compound  system  method  remark  result
α-cristobalite SiO2 cut along the (101) plane and hydroxylated to 4.9 Q³ Si–OH groups per nm²  etch step (*CH2)2(*O)SiF + H2O(g) → (*CH2)2SiF(OH) + *OH (H2O breaking the Si-O back bond; CH2 in place of two of the site's O neighbours), simulation cell of 1.63 nm²  HSE06-D3(BJ)//r2SCAN+rVV10 with a ωB97M-V cluster correction  r2SCAN+rVV10 missed its lab check on barriers  Ea (from the adsorbed state) 1.93 eV; relative TS energy (separated reactants = 0) 1.28 eV; Ea,rev 0.93 eV
otherwise adsorbate-free InAs(110) surface  reaction H* + H* → H2(g) (recombinative desorption) at two bonded surface atoms (In-H and As-H), A = 1.57 nm² per surface cell  rev-vdW-DF2//r2SCAN+rVV10  r2SCAN+rVV10 missed its lab check on barriers  Ea 1.24 eV; reverse reaction barrier relative to the adsorbed product state 1.51 eV
unpassivated clean GaN(11-20) surface  reaction Mg(C5H5)2(g) → MgC5H5* + C5H5* (dissociative adsorption; MgC5H5 goes to the Ga atom and C5H5 to the N atom) at two top atoms that face each other across a trough (bare Ga and bare N), A = 1.14 nm² per surface cell  rev-vdW-DF2//r2SCAN+rVV10  r2SCAN+rVV10 missed its lab check on barriers; a higher saddle may lie on the way; a lower path may exist; crowded by its periodic images; one fragment hasn't reached its own site; the saddle covers only a later part of the step  Ea from the adsorbed state 2.64 eV; saddle-point energy relative to the separated reactants 1.03 eV; energetic span δE, max(Ej − Ei) with state j after state i 2.64 eV
clean TiN(100)  etch step O3(g) → O (on 1 Ti) + O2 (on 2 Ti) (O3 breaking its O-O bond), surface area of 1.16 nm² per cell  RPBE//r2SCAN+rVV10  not checked against measurements  Ea from the adsorbed state -0.02 eV; transition-state energy vs. reactants at infinite separation -3.67 eV; reverse reaction barrier 2.82 eV
chlorinated α-Al2O3(0001) (terminal Cl: 5.1 nm⁻², bridging OH: 5.1 nm⁻²)  etch step *AlCl + HCl(g) → *AlCl-Cl + H (on 1 O) (HCl splitting its H-Cl bond), simulation cell of 1.37 nm²  rev-vdW-DF2//r2SCAN+rVV10  not checked against measurements; a lower path may exist  Ea (from the adsorbed state) 0.68 eV; relative TS energy (separated reactants = 0) 0.49 eV; Ea,rev 0.52 eV; overall barrier height (largest energy of any state relative to any preceding state) 0.68 eV
clean InP(110)  etch step *InCl2 + Cl2(g) → *InCl2-Cl + Cl (on 1 P), where Cl is shared with In (Cl2 splitting its Cl-Cl bond; once the site has reacted with 2 Cl2), surface area of 1.47 nm² per cell  r2SCAN+rVV10  not checked against measurements; a barrierless path may exist; a higher saddle may lie on the way; a lower path may exist; the reference surface relaxed to a lower form; the saddle covers only a later part of the step  ΔE‡ relative to the initial state 0.95 eV; transition-state energy vs. reactants at infinite separation -2.58 eV
F-terminated wurtzite ZnO(10-10) with 11.9 F/nm²  ligand transfer F* + SiI4 → I* + SiFI3, which hands I to a top Zn atom (originally bonded to 4 F and 1 O), surface area of 1.34 nm² per cell  r2SCAN+rVV10  this method missed its lab check on barriers; the surface is metastable, as it has a lower form  Ea from the adsorbed state 0.27 eV; transition-state energy vs. reactants at infinite separation -0.44 eV; activation energy of the reverse reaction, measured from the adsorbed products 1.55 eV; effective activation energy Ea,eff (largest uphill climb from any state to a later one, desorption included) 0.62 eV
H-covered 3C-SiC(001)-2×1  reaction SiHCl(g) + H* → SiH2Cl* (insertion in a surface bond) at a surface Si atom, 1.52 nm² cell  HSE06-D3(BJ)//r2SCAN+rVV10  not checked against measurements  Ea from the adsorbed state 0.19 eV; saddle-point energy relative to the separated reactants -0.76 eV; Ea,rev 1.59 eV
Ge(110)-H surface  reaction Cl(g) + H* → HCl(g) (abstraction by a radical) at a surface Ge atom, A = 1.36 nm² per surface cell  r2SCAN+rVV10  this method missed its lab check on barriers; no saddle was found  ΔE‡ (from the start of the path) 0.00 eV; maximum uphill energy along the full pathway through desorption, from any state to any later one 0.22 eV
amorphous Ta2O5 with 4.7 OH per nm²  reaction O-H* + O-AlMeCl* → (O)2AlCl* + CH4 (later ligand exchange; following O-H* + AlMe2Cl → O-AlMeCl* + CH4; the grafted Al is bonded to one O and two OH of the surface), 1.27 nm² cell  ωB97M-V//r2SCAN+rVV10  r2SCAN+rVV10 missed its lab check on barriers; one patch of a glass that a learned potential made  Ea 0.93 eV; reverse reaction barrier relative to the adsorbed product state 1.32 eV
otherwise clean Ge(001)-2×1  reaction GeCl3* → GeCl2* + Cl* (decomposition of an adsorbed fragment; the group's Cl moves to a surface Ge atom that is two bonds from its site, and its Ge atom bonds to a surface Ge atom that is bonded to its site) at neighbouring atoms of two dimers in one row (Ge-GeCl3 and Ge-Cl), 2.56 nm² cell  HSE06-D3(BJ)//r2SCAN+rVV10  r2SCAN+rVV10 missed its lab check on barriers; other bonds change too; the forward barrier counts from a state in which a bond has already changed; the surface rearranged as it relaxed  ΔE‡ (from the start of the path) 1.48 eV; Ea,rev 0.47 eV
silicon (amorphous, hydrogenated, 10 at.% H, cell formula H12Si108)  reaction Si-Si + HBr → Si-Br + H-Si of one molecule with one Si-Si bond, one Si–Si bond (2.43 Å) chosen for a low-lying TS, with 4 Si around the attacked atom and 4 Si around the leaving atom, whose other bonds lie at 94°, 104° and 126° to it  rev-vdW-DF2 on r2SCAN+rVV10 geometries  barely checked against measurements; a learned potential made the glass; probably about 0.2 eV too low, to judge by coupled cluster on molecules  E_act with respect to the molecule's most favorable state next to the bond 0.27 eV
hydrogen-covered AlN(000-1)  reaction InCH3(g) + H* → InH(CH3)* (insertion in a surface bond) at a surface N atom, top layer 75% H-covered, surface cell of 1.00 nm²  HSE06-D3(BJ)//r2SCAN+rVV10  not checked against measurements  activation energy Ea measured from the adsorbed state 1.63 eV; relative energy of the TS (separated reactants = 0) 0.29 eV; Ea,rev 1.35 eV
OH-terminated β-Ga2O3(010) with 5.8 terminal OH/nm² plus 5.8 bridging OH/nm²  reaction O-In(NMe2)2* + H2O → O-In(NMe2)(OH)* + HNMe2 (co-reactant's ligand exchange; following O-H* + In(NMe2)3 → O-In(NMe2)2* + HNMe2; the grafted In is bonded to one O and two OH of the surface), A = 1.37 nm² per surface cell  rev-vdW-DF2//r2SCAN+rVV10  r2SCAN+rVV10 missed its lab check on barriers; a barrierless path may exist; a higher saddle may lie on the way; the saddle covers only a later part of the step  ΔE‡ (from the start of the path) 0.03 eV; saddle-point energy relative to the separated reactants -1.06 eV
otherwise adsorbate-free GaP(001)-2×4 with cation–anion mixed dimers  reaction AsH3(g) + Cl* → AsH2* + HCl(g) (exchange with a surface group; the molecule's H atom bonds to the surface group's Cl atom, and the rest of the molecule stays on the surface) at a surface Ga atom, next to one H-capped P atom, supercell area 2.36 nm²  r2SCAN+rVV10  not checked against measurements; the barrier may be largely the molecule's release from another site  activation energy Ea measured from the adsorbed state 1.21 eV; relative energy of the TS (separated reactants = 0) 0.35 eV; reverse barrier (from the adsorbed state) 1.29 eV; maximum rise in energy from any state to a later one on the full reaction and desorption profile 1.49 eV
bare Si(100) in the buckled-dimer p(2×2) phase  reaction SiH3(NiPr2) → SiH3* + NiPr2* (dissociative adsorption), in-plane supercell area of 1.18 nm²  rev-vdW-DF2//r2SCAN+rVV10  r2SCAN+rVV10 missed its lab check on barriers; the path was followed in a higher electronic state  activation energy Ea measured from the adsorbed state 0.30 eV; relative energy of the TS (separated reactants = 0) -0.94 eV; Ea,rev 1.06 eV; overall barrier height, max(Ej − Ei) over all states i and later states j 0.30 eV
amorphous InGaZnO4 with 6.9 OH groups per square nanometer  reaction O-H* + Si(OEt)4 → O-Si(OEt)3* + EtOH (first ligand exchange), A = 1.16 nm² per surface cell  RPBE//r2SCAN+rVV10  r2SCAN+rVV10 missed its lab check on barriers; a more strongly bound state lies off this path; one patch of a glass that a learned potential made  activation energy (largest minimum-to-saddle rise) 1.21 eV
β-Si3N4(0001) with 6.0 NH2 and 6.0 NH per nm²  etch step (*N)2(*NH)Si(OH) + HCl(g) → (*N)2(*NH)SiCl + H2O(g) (HCl replacing OH), 1.50 nm² cell  rev-vdW-DF2//r2SCAN+rVV10  r2SCAN+rVV10 missed its lab check on barriers; a higher saddle may lie on the way; a proton is already shared or passed in the adsorbed state  Ea (from the adsorbed state) 2.25 eV
Si0.5Ge0.5(100)-(2×1), with one H on each dimer atom  etch step (*Ge)2GeH2 → the surface without it + GeH2(g) (GeH2 leaving; once the site has reacted with 1 H2), 1.22 nm² cell  HSE06-D3(BJ)//r2SCAN+rVV10  r2SCAN+rVV10 missed its lab check on barriers; no saddle was found; one random arrangement of the alloy  Ea 4.17 eV
amorphous phase of Y2Si2O7  reaction Si-O + HF → Si-F + H-O of one molecule with one Si-O bond, for the bond with the lowest-lying transition state identified  r2SCAN on r2SCAN+rVV10 geometries  barely checked against measurements; a learned potential made the glass; probably about 0.2 eV too low, to judge by coupled cluster on molecules; the search is unsure in glasses with a metal; the molecule may have easier ways to react; the attacked bond doesn't fully break; includes the molecule's move from another atom, where it may react more easily  E_act with respect to the molecule's most favorable state next to the bond 0.23 eV
amorphous phase of Al2SiO5  reaction Al-O + H2 → Al-H + H-O of one molecule with one Al-O bond, for the bond with the lowest-lying transition state identified  PBE0-D3(BJ) on r2SCAN+rVV10 geometries  barely checked against measurements; a learned potential made the glass; probably about 0.2 eV too low, to judge by coupled cluster on molecules; the search is unsure in glasses with a metal  E_act with respect to the molecule's most favorable state next to the bond 0.80 eV
amorphous phase of MgAl2O4  reaction Al-O + HF → Al-F + H-O of one molecule with one Al-O bond, one scissile bond (1.76 Å, chosen for a low TS), attacked Al center bound to 4 O, leaving-group O to 2 Al and 1 Mg at 109° and 151° to the scissile bond  r2SCAN+rVV10  barely checked against measurements; a learned potential made the glass; other bonds change too; probably about 0.2 eV too low, to judge by coupled cluster on molecules; the search is unsure in glasses with a metal; includes the molecule's move from another atom, where it may react more easily; the attacked bond doesn't fully break; a higher saddle may lie on the way  E_act with respect to the molecule's most favorable state next to the bond 0.12 eV
aminated monoclinic HfO2(001), with 3.8 bridging NH2 and 3.8 bridging OH per nm²  reaction N-H* + ZnEt2 → N-ZnEt* + C2H6 (first ligand exchange), 1.06 nm² cell  RPBE//r2SCAN+rVV10  r2SCAN+rVV10 missed its lab check on barriers  activation energy Ea measured from the adsorbed state 1.27 eV; relative energy of the TS (separated reactants = 0) 1.86 eV; reverse barrier height measured from the adsorbed product state 1.90 eV; maximum rise in energy from any state to a later one on the full reaction and desorption profile 1.86 eV
otherwise H-covered InN(0001)  reaction N2H4(g) + CH3* → N2H3* + CH4(g) (exchange with a surface group; the molecule's H atom bonds to the surface group's C atom, and the rest of the molecule stays on the surface) at a surface In atom, H on three top atoms in four, a neighbouring In bears H, 1.30 nm² cell  HSE06-D3(BJ)//r2SCAN+rVV10  not checked against measurements  Ea from the adsorbed state 1.45 eV; saddle-point energy relative to the separated reactants -0.21 eV; reverse reaction barrier relative to the adsorbed product state 0.33 eV
Re(0001) with 3.8 Cl per nm² on its terrace  etch step *ReCl2 + *Cl → ReCl3(g) (the Re is an adatom, and takes Cl from the terrace), 1.05 nm² cell  r2SCAN+rVV10  not checked against measurements; a lower path may exist; the products lie above the transition state; the saddle covers only part of the step; the saddle may be that of another motion  Ea 0.47 eV
pristine Al(111) surface  reaction ZnEt* → Zn* + Et* (further dissociation; following ZnEt2 → ZnEt* + Et*; the grafted Zn is bonded to three Al of the surface), A = 1.10 nm² per surface cell  RPBE//r2SCAN+rVV10  not checked against measurements  Ea 0.86 eV; Ea,rev 0.45 eV
hydroxylated bixbyite In2O3(111) (3.4 bridging OH nm⁻²)  reaction O-H* + Sn(tBu)(NMe2)3 → O-Sn(tBu)(NMe2)2* + HNMe2 (first ligand exchange), A = 1.78 nm² per surface cell  r2SCAN+rVV10  this method missed its lab check on barriers  Ea from the adsorbed state 0.07 eV; saddle-point energy relative to the separated reactants -1.79 eV; reverse reaction barrier relative to the adsorbed product state 0.12 eV
bare Pt(111)  reaction F* + BF2* → BF3 (ligand's removal by a reducing agent's fragment; following BF3 → BF2* + F*; the grafted B is bonded to one Pt of the surface), 1.07 nm² cell  rev-vdW-DF2//r2SCAN+rVV10  not checked against measurements; its electronic state is in doubt; the saddle may be that of another motion  Ea 0.18 eV; reverse reaction barrier relative to the adsorbed product state 1.49 eV; maximum uphill energy along the full pathway through desorption, from any state to any later one 0.18 eV
fivefold-coordinated site on ScF3(100)  ligand transfer F* + AlCl2(CH3) → Cl* + AlFCl(CH3), which hands Cl to a top Sc atom (originally bonded to 5 F), surface area of 1.62 nm² per cell  ωB97M-V//r2SCAN+rVV10  r2SCAN+rVV10 missed its lab check on barriers; no saddle was found  Ea from the adsorbed state 2.77 eV
otherwise clean GaN(10-10) surface with a lone Al atom in the nearest same-kind top site that isn't bonded to the site  reaction NH3(g) + CH3* → NH2* + CH4(g) (exchange with a surface group; the molecule's H atom bonds to the surface group's C atom, and the rest of the molecule stays on the surface) at a surface Ga atom, N-H at a neighbouring site, 1.32 nm² periodic surface cell  r2SCAN+rVV10  not checked against measurements  Ea from the adsorbed state 1.55 eV; saddle-point energy relative to the separated reactants -0.49 eV; reverse reaction barrier relative to the adsorbed product state 0.22 eV
α-AlF3(01-12) at its sixfold site  ligand transfer F* + NbCl5 → Cl* + NbFCl4, which hands Cl to a top Al atom (originally bonded to 6 F), 1.92 nm² cell  RPBE//r2SCAN+rVV10  r2SCAN+rVV10 missed its lab check on barriers; a higher saddle may lie on the way; a lower path may exist  Ea from the adsorbed state 1.07 eV; transition-state energy vs. reactants at infinite separation 0.87 eV; activation energy of the reverse reaction, measured from the adsorbed products 0.97 eV
CaF2(111)  ligand transfer F* + HCl → Cl* + HF, which hands Cl to a top Ca atom (originally bonded to 7 F), 1.52 nm² cell  r2SCAN+rVV10  this method missed its lab check on barriers; a higher saddle may lie on the way  Ea from the adsorbed state 0.10 eV; transition-state energy vs. reactants at infinite separation -0.35 eV; activation energy of the reverse reaction, measured from the adsorbed products 0.30 eV